DFT results

La6CO3N2 in C2/m, monoclinic was studied in r²SCAN, where its bulk modulus B_0 equals 125 GPa.
Within r²SCAN, La2LuRhO6 in P21/c, monoclinic is found to have an average volume per atom of 13.5 Å^3/atom.
MgCoNiSn in F-43m was studied in r²SCAN, where its formation enthalpy equals -0.13 eV per atom.
Within r²SCAN+rVV10, K2PaNpSe4 in P2/m is found to have an average volume of potassium atoms by Bader partitioning of 21.2 Å3, an average volume of protactinium atoms by Bader partitioning of 22.7 Å3, an average volume of neptunium atoms by Bader partitioning of 22.6 Å3 and an average volume of selenium atoms by Bader partitioning of 37.1 Å3.
Within HSE06, LiVF4 in P21/c, monoclinic is found to have a largest magnitude of the magnetisation integrated over one V-centred atomic sphere of 1.52 μ_B.
rubidium fluorosulfite in P21/m, monoclinic was studied in r²SCAN, where its modulus of rigidity equals 9.1 GPa, its Young's modulus equals 23.3 GPa, its Poisson's coefficient ν equals 0.28, its density equals 2.92 g/cm3, its bulk modulus −V(∂P/∂V) equals 17.1 GPa and its universal anisotropy factor A_U equals 1.1.
Within r²SCAN, V2MoB6 in P6/mmm, hexagonal is found to have a L* of 81, a redness (a*) of 6, a colour coordinate b* of 8 and a CIELAB chroma C* of 10.
Within r²SCAN+U+rVV10, K3Cr2Cl7 in I4/mmm, tetragonal is found to have a V_zz at the Cr nucleus of -0.51 ×10²¹ V/m², a (V_xx − V_yy)/V_zz at the Cr site of 0.00, an absolute value of eQV_zz/h at the chromium nucleus of 1.85 MHz and a highest ν_NQR(Cr) of 0.924 MHz.
SrGaSn in P-6m2, hexagonal was studied in r²SCAN, where its wavelength at the reflectance minimum equals 680 nm and its reflectance at the dip equals 32 %.
Within r²SCAN, Y4Ir2Ag in R-3m, rhombohedral is found to have a volume-specific absorption cross-section σ_abs/V of a small sphere in H₂O (400–700 nm) of 21 μm²/μm³ and a volume-specific absorption cross-section σ_abs/V of a small sphere in H₂O (700–1350 nm) of 7.6 μm²/μm³.
Within r²SCAN shifted to the HSE06 gap, Ba2AlRuO6 in R-3m is found to have a long-wavelength limit of the optical refractive index n_∞ of 2.28, an electronic dielectric constant of 5.19, a real refractive index (589 nm) of 2.46, a zero-frequency electronic birefringence Δn(0) of 0.110, a birefringence (λ = 589 nm) of 0.190 and a direct-transition absorption onset at α = 1 × 10⁴ cm⁻¹ of 2.78 eV.
V3MnRu2 in P4/mmm, tetragonal was studied in r²SCAN, where its bare intraband plasma frequency ħω_p equals 5.03 eV, its minimum Drude plasma frequency over polarization directions equals 4.17 eV, its lowest plasmon frequency equals 10.92 eV, its solar absorptance α_s (opaque) equals 38 %, its daylight transmittance of a 10 nm film equals 14 % and its spectral width of the hyperbolic regime equals 0.00 eV.
Within r²SCAN+rVV10 shifted to the HSE06 gap, La4CoCl5 in C2/m, monoclinic is found to have a long-wavelength limit of the optical refractive index n_∞ of 3.07, an electronic dielectric constant of 9.40, a real refractive index (589 nm) of 2.72, a zero-frequency electronic birefringence Δn(0) of 0.500, a birefringence (λ = 589 nm) of 0.503 and a direct-transition absorption onset at α = 1 × 10⁴ cm⁻¹ of 0.91 eV.
Within r²SCAN+rVV10 shifted to the HSE06 gap, Rb2Ce2MgS6 in C2/m, monoclinic is found to have a refractive index at 589 nm normal to the ab plane of 2.20, a n_b(589 nm) of 2.58 and a refractive index n_a at 589 nm of 2.59.
Within r²SCAN+rVV10, Rb4PbP2S8 in Ibam, orthorhombic is found to have a Rb 4p PDOS per atom integrated over occupied states of 6.0, a centroid of the occupied Rb 4p PDOS (E_VBM = 0) of -10.17 eV, a Pb 6s PDOS per atom integrated over occupied states of 2.0, a centroid of the occupied Pb 6s PDOS (E_VBM = 0) of -6.62 eV, a Pb 6p PDOS per atom integrated over occupied states of 1.4 and a P 3p PDOS per atom integrated over occupied states of 2.8.
Within r²SCAN, LaFeAl9 in P63/mmc is found to have an Al 3p PDOS per atom integrated over occupied states of 2.1 and an occupied Al 3p band center relative to the Fermi level of -3.83 eV.
Within r²SCAN, Li4P2O8·4H2O in P21/c, monoclinic is found to have a 44 component of the elastic stiffness tensor in Voigt notation of 20.0 GPa, a 55 component of the elastic stiffness tensor in Voigt notation of 23.9 GPa, a 66 component of the elastic stiffness tensor in Voigt notation of 22.8 GPa, a 15 component of the elastic stiffness tensor in Voigt notation of 2.7 GPa, a 25 component of the elastic stiffness tensor in Voigt notation of 1.2 GPa and a 35 component of the elastic stiffness tensor in Voigt notation of 8.7 GPa.
Within r²SCAN, Ta3NbCo2 in Fmm2, orthorhombic is found to have an absolute value of eQV_zz/h at the cobalt nucleus of 9.32 MHz and a highest ν_NQR(Co) of 1.98 MHz.
Within r²SCAN, Ca2RhIr3Sn4 in P-4m2, tetragonal is found to have a real part ε_1 of the complex permittivity for 633 nm light of -6.8 and an ε″(633 nm) of 15.
ScZrIr2Ga4 in Amm2, orthorhombic was studied in r²SCAN, where its real part ε_1 of the complex permittivity for 633 nm light equals -2.2 and its ε″(633 nm) equals 18.
Within r²SCAN, Zn3AsP in P21/m is found to have a 46 component of the elastic stiffness tensor in Voigt notation of 11.7 GPa.
YMg3Rh in P21/m, monoclinic was studied in r²SCAN, where its average volume of yttrium atoms by Bader partitioning equals 17.8 Å3, its average volume of magnesium atoms by Bader partitioning equals 15.6 Å3 and its average volume of rhodium atoms by Bader partitioning equals 44.5 Å3.
HfSnSe3 in Pnma was studied in r²SCAN+rVV10, where its E above hull equals 1 meV per atom, its cohesive energy equals 4.77 eV per atom, its density equals 6.61 g/cm3 and its formation energy with SOC equals -1.112 eV per atom.
PdGeSbO6 in C2/c was studied in r²SCAN, where its E above hull equals 78 meV per atom, its cohesive energy equals 4.29 eV per atom, its density equals 6.73 g/cm3 and its formation energy with SOC equals -1.227 eV per atom.